Simulation summary

DFT (PBE) run on Ag2TaSbO6 in R-3 finished: lowest optical phonon at the zone centre (negative if imaginary) = 71.41 cm⁻¹
SevenNet-l3i5 (machine-learned potential) run on HfNbTi2O8 in Cm finished: lowest optical phonon at the zone centre (negative if imaginary) = 71.55 cm⁻¹
DFT-LDA run on CuAu-ordered In0.5Ga0.5Sb in P-4m2 finished: lowest optical phonon at the zone centre (negative if imaginary) = 41.28 cm⁻¹
DFT (PBEsol) run on CuTiO2 in R3m finished: lowest optical phonon at the zone centre (negative if imaginary) = -84.21 cm⁻¹
PBE+D3(BJ) run on HfS3 in P21/m, +4.5% biaxial strain in the (001) plane finished: lowest optical phonon at the zone centre (negative if imaginary) = 61.78 cm⁻¹
DFT (PBE) run on SnO2 in P3121 finished: lowest optical phonon at the zone centre (negative if imaginary) = 96.31 cm⁻¹
rev-vdW-DF2 run on YSn3 in Fm-3m, on the lattice of YCd3 finished: lowest optical phonon at the zone centre (negative if imaginary) = 114.5 cm⁻¹
DFT (PBEsol) run on BiTaSe4 in Cmmm finished: lowest optical phonon at the zone centre (negative if imaginary) = -79.72 cm⁻¹
PET-OMAD-S (machine-learned potential) run on CaGaGeH in P3m1, +2% biaxial strain in the (0001) plane finished: lowest optical phonon at the zone centre (negative if imaginary) = 141.1 cm⁻¹
rigid-ion Morse (force field) run on ordered Mg0.5Zn0.5O in Cm finished: lowest optical phonon at the zone centre (negative if imaginary) = 120.9 cm⁻¹
revPBE run on chalcopyrite ZnSnAs2, at 1.5 GPa finished: lowest optical phonon at the zone centre (negative if imaginary) = 61.15 cm⁻¹
DFT-LDA run on VS2 in P-3m1, +3.6% biaxial strain in the (0001) plane finished: lowest optical phonon at the zone centre (negative if imaginary) = 221.9 cm⁻¹
vdW-DF-cx run on ScInGeS in P3m1 finished: lowest optical phonon at the zone centre (negative if imaginary) = 80.00 cm⁻¹
GFN1-xTB (tight binding) run on hcp Cu in P63/mmc, +3% uniaxial strain along [11-20], other dimensions held finished: lowest optical phonon at the zone centre (negative if imaginary) = 62.11 cm⁻¹
SevenNet-l3i5 (machine-learned potential) run on NaMgSb in P4/nmm, -3.6% biaxial strain in the (001) plane finished: lowest optical phonon at the zone centre (negative if imaginary) = 66.16 cm⁻¹
SevenNet-l3i5 (machine-learned potential) run on rock-salt ZrN, -2.4% uniaxial strain along [001], other dimensions held finished: lowest optical phonon at the zone centre (negative if imaginary) = 468.8 cm⁻¹
SevenNet-0 (machine-learned potential) run on Li3AsO4 in I4/mmm, on the lattice of Li3TaO4 finished: lowest optical phonon at the zone centre (negative if imaginary) = -346.9 cm⁻¹
PBEsol+D3 run on AlN in Fm-3m, +2% uniaxial strain along [111], other dimensions held finished: lowest optical phonon at the zone centre (negative if imaginary) = 462.7 cm⁻¹
PET-OMat-S (machine-learned potential) run on Co4Pd3Ni in Amm2 finished: lowest optical phonon at the zone centre (negative if imaginary) = 84.19 cm⁻¹
DFT-LDA run on TiAl2 in Fm-3m, on the lattice of PtAl2 finished: lowest optical phonon at the zone centre (negative if imaginary) = 291.8 cm⁻¹
PET-OMAD-S (machine-learned potential) run on Ga3AlN3Sb in Pmm2 finished: lowest optical phonon at the zone centre (negative if imaginary) = 30.19 cm⁻¹
PET-OMat-S (machine-learned potential) run on BaPbCrNbO6 in F-43m finished: lowest optical phonon at the zone centre (negative if imaginary) = -36.50 cm⁻¹
PET-MAD-S 1.6 (machine-learned potential) run on NbSiC2 in P3m1 finished: lowest optical phonon at the zone centre (negative if imaginary) = 107.5 cm⁻¹
PET-OMAD-S (machine-learned potential) run on In2Ga3B3N8 in Pm finished: lowest optical phonon at the zone centre (negative if imaginary) = -167.7 cm⁻¹
MACE-MPA-0 (machine-learned potential) run on IrPd2NiGe4 in Pm finished: lowest optical phonon at the zone centre (negative if imaginary) = 75.00 cm⁻¹
MACE-MPA-0 (machine-learned potential) run on GaTe, freestanding sheet, -1.2% biaxial strain in its plane finished: lowest optical phonon at the zone centre (negative if imaginary) = 45.03 cm⁻¹
PET-OMAD-S (machine-learned potential) run on Hf2Si2PBr in P4mm finished: lowest optical phonon at the zone centre (negative if imaginary) = 98.50 cm⁻¹
MACE-MPA-0 (machine-learned potential) run on RuRhCo8 in P3m1 finished: lowest optical phonon at the zone centre (negative if imaginary) = 46.54 cm⁻¹
DFT (PBE) run on ordered Cd0.25Hg0.75S0.75Se0.25 in Amm2 finished: lowest optical phonon at the zone centre (negative if imaginary) = 22.06 cm⁻¹
PET-OMat-S (machine-learned potential) run on Ca6N2PAs in P4/mmm finished: lowest optical phonon at the zone centre (negative if imaginary) = 78.79 cm⁻¹
SevenNet-l3i5 (machine-learned potential) run on WO3 in Pm-3m, -4.5% uniaxial strain along [001] finished: lowest optical phonon at the zone centre (negative if imaginary) = -226.8 cm⁻¹
DFT (r2SCAN) run on MgGa3 in Pm-3m finished: lowest optical phonon at the zone centre (negative if imaginary) = 95.52 cm⁻¹